LuNiAl2 (Cmcm) was studied in r2SCAN+rVV10, where its mean atomic volume equals 16.6 A^3/atom.
Within revTPSS, Si substituting for As (next to 1 Al and 3 Ga) in Ga3Al3P2As4 (Pmm2) (25% Si) is found to have a calculated E$_{LUMO}$ − E$_{HOMO}$ of 0.000 eV.
Within rev-vdW-DF2, SnNbS$_{4}$ (C2/m) is found to have a mean atomic volume of 21.6 A^3/atom.
Within DFT (r2SCAN), Y$_{6}$SbTe$_{3}$S$_{2}$ (C2/m) is found to have a formation enthalpy of -1.78 eV atom⁻¹.
Within HSE06+D3(BJ), a neutral Ga-on-In antisite (site 1 of 4) in In2Ga2Se3Te (P3m1) (48-atom cell, from the pure elements) (remark: doubtful: it includes the strain energy of another functional's geometry) is found to have a formation energy of -0.07 eV.
AuTa$_{5}$ (Cmmm) was studied in DFT (r2SCAN), where its mean atomic volume equals 17.8 A^3/atom.
A (100) slab of ZnBeS$_{2}$ (Pna2$_{1}$) (12.4 Å film) was studied in HISS, where its VBM depth below vacuum equals 7.26 eV.
A (100) slab of Ir$_{3}$Y (C2/m) (4.3 Å film) was studied in DFT (r2SCAN), where its DOS within ~0.2 eV of E$_{F}$ equals 1.045 states/eV per atom.
Within hybrid DFT (HSE06), a (001) slab of PtBa$_{4}$P (C2/c) (6.3 Å film) is found to have a calculated E$_{g}$ of 0.00 eV.
Within DFT (PBEsol), KS (P-62m) is found to have an orientationally averaged effective hole mass (harmonic average) of 1.735 m_e.
Within DFT (LDA), a neutral P antisite on the In site (P$_{In}$) (site 6 of 7) in In$_{7}$P$_{3}$AsSb$_{3}$ (Cm) (42-atom cell, from the pure elements) (remark: doubtful: it includes the strain energy of another functional's geometry) is found to have a formation energy of 2.15 eV.
A vanadium-on-Si substitution in CoCs$_{2}$SiO$_{4}$ (Cmc2$_{1}$) (1 in 4) was studied in DFT (r2SCAN), where its net μ$_{spin}$ per cell equals 11 Bohr magnetons and its max. atomic spin moment m$_{s}$ equals 2.483 Bohr magnetons.
Ag substituting for Sn in Sn2TiO4 (P42/mbc) (1 in 8) was studied in DFT (r2SCAN), where its c lattice constant equals 5.959 Å, its average nearest-neighbor distance at the 3-coordinate dopant site equals 2.464 Å and its relative variation of the volume per atom equals -4.167 %.
Within DFT (PBEsol), the (111) surface of Ba2IrO6 (Fm-3m) (14.0 Å film) is found to have a vacuum work function of 4.78 eV.
Within SCAN+rVV10, Ga$_{6}$In$_{2}$AsSe$_{7}$ (P1) (far pair) is found to have a calculated maximum gap around the Fermi energy of 0.288 eV and a calculated E$_{LUMO}$ − E$_{HOMO}$ of 0.000 eV.
Within mBEEF, Mg4Ce2PtNi (Pm) is found to have a calculated E$_{g}$ of 0.00 eV.
A nanosheet of SiS (Cmc2$_{1}$) (4 layers) was studied in DFT (LDA) (remark: doubtful: the cells may differ in a second way, such as a distortion that only some of them made, so their differences needn't come from the stated change), where its VBM depth below vacuum equals 5.04 eV.
Ga$_{2}$Se$_{5}$ (C2/m) was studied in r2SCAN+D4, where its orientationally averaged effective hole mass (harmonic average) equals 0.735 m_e.
Within DFT (r2SCAN), a (100) slab of Ru$_{2}$LaSi$_{2}$N (I4/mmm) (10.2 Å film) is found to have a DOS within ~0.2 eV of E$_{F}$ of 0.368 states/eV per atom.
A neutral Co monovacancy (V$_{Co}$) (6-fold site) in AlCoHf (P31m) (27-atom cell, from the pure elements) was studied in MACE-MPA-0 (machine-learned potential), where its formation energy equals 1.09 eV.
RhIrLaAs$_{2}$ (P4/nmm) was studied in r2SCAN+D3(BJ)-ATM+SOC, where its DOS within ~0.2 eV of E$_{F}$ equals 0.673 states/eV per atom.
Within hybrid DFT (HSE06), the (010) surface of CdZn2O3 (Cc) (10.1 Å film) is found to have a calculated E$_{g}$ of 2.11 eV.
Within BEEF-vdW, Pd6Ag7Hg (C2) is found to have a DOS within ~0.4 eV of E$_{F}$ of 0.402 states/eV per atom.
Within HSEsol+SOC, a nanosheet of HBiSe$_{2}$O$_{6}$ (Cc) (3 layers) is found to have a calculated E$_{g}$ of 3.67 eV.